Calculated properties

We ran rev-vdW-DF2//r2SCAN+rVV10 on the reaction SiH2(NEt2)2 → SiH(NEt2)2* + H* (SiH2(NEt2)2 = bis(diethylamino)silane) on clean Ru(0001) (1.57 nm² cell) (remark: not checked against measurements) and found that its ΔEr for forming the adsorbed products from the non-interacting reactants is -3.83 eV. When the reaction O-H* + MoCl5 → O-MoCl4* + HCl on 4H-SiC(0001), with one OH on each top Si atom (0.98 nm² cell) is calculated with rev-vdW-DF2//r2SCAN+rVV10 (remark: not checked against measurements; on the hexagonally stacked one of this polytype's two terraces), the ΔEr for forming the adsorbed products from the non-interacting reactants is -0.31 eV, the energy of the separated products relative to the separated reactants is -0.02 eV and the ΔE_des (gaseous product) is 0.29 eV. We ran ωB97M-V//r2SCAN+rVV10 on the reaction N-H* + Hf(OtBu)4 → N-Hf(OtBu)3* + tBuOH (Hf(OtBu)4 = tetrakis(tert-butoxo)hafnium) at a full inhibitor layer of butanal (bound by butanal → C4H8O*; 0.9 per nm²) on a-Si3N4 surface bearing 4.3 NH2 groups and 4.3 NH groups per nm² (1.16 nm² cell) (remark: not checked against measurements; its edge-sharing tetrahedra may be unusually reactive; one patch of a glass that a learned potential made; the slab has a lower form) and found that its ΔEr for forming the adsorbed products from the non-interacting reactants is -1.59 eV. When the reaction [C2H5O]* + HfI4 → I* + [C2H5O]HfI3 at a full inhibitor layer of ethanol (bound by EtOH + OH* → C2H5O* + H2O; 5.9 per nm²), less one molecule per cell, on amorphous HfO2 with 6.7 OH per nm² (1.19 nm² cell) is calculated with r2SCAN+rVV10 (remark: not checked against measurements; in the adsorbed product the ligand only bridges to the surface; one patch of a glass that a learned potential made), the ΔEr for forming the adsorbed products from the non-interacting reactants is -1.37 eV. When the reaction (Cp)* → CHCHCHCHCH* on Ni/Si-terminated NiSi(111) is calculated with rev-vdW-DF2 (remark: not checked against measurements), the ΔrE for separately adsorbed species is 0.45 eV. We ran RPBE//rev-vdW-DF2 on the reaction H2* + Cl* → HCl* + H* on Mo(110) precovered with 5.3 Cl per nm² (1.12 nm² cell) (remark: not checked against measurements; the layer rearranges into a higher form than its reference, and a lower one may exist; an adsorbed state may be short-lived) and found that its ΔrE for separately adsorbed species is 0.68 eV. We ran optB88-vdW//rev-vdW-DF2 on the surface reaction SiClF* → SiF* + Cl* on the Si-terminated MnP-type RhSi(011) surface (axes b < a < c) (remark: not checked against measurements) and found that its ΔrE for separately adsorbed species is 0.02 eV. We ran HSE06-D3(BJ)//r2SCAN+rVV10 on the reaction SiHCl* → Si* + HCl(g) (elimination from an adsorbed fragment; the group's Cl leaves with one of its own H atoms) bridging the two atoms of one dimer (Si and Si) on otherwise hydrogen-covered silicon (001)-(2×1) surface (2.36 nm² cell) (remark: not checked against measurements) and found that its ΔE to the non-interacting products (reaction energy) is 2.53 eV, its pre-desorption reaction energy (to adsorbed products) is 2.34 eV and its desorption energy of the volatile product is 0.18 eV. We ran RPBE//rev-vdW-DF2 on the elementary step CH2C(O)CHC(CH)O* + O* → CH2C(O)CHC(C)O* + OH* on Co(0001) (remark: not checked against measurements) and found that its ΔrE for separately adsorbed species is 0.39 eV. We ran rev-vdW-DF2 on the elementary step CHCN* + * → CH* + CN* on W(110) (remark: not checked against measurements) and found that its ΔrE for separately adsorbed species is -1.27 eV. When the reaction AlH(CH3)I* → Al(CH3)I* + H* on Al-terminated Al3Ti(110) is calculated with rev-vdW-DF2 (remark: this method puts whole depositions too far uphill), the ΔrE for separately adsorbed species is -0.01 eV. We ran RPBE//rev-vdW-DF2 on the reaction Ta(CH3OH)N* → TaN* + CH3OH* on N-terminated ε-TaN(10-11) (remark: this method puts whole depositions too far uphill) and found that its ΔrE for separately adsorbed species is -0.04 eV.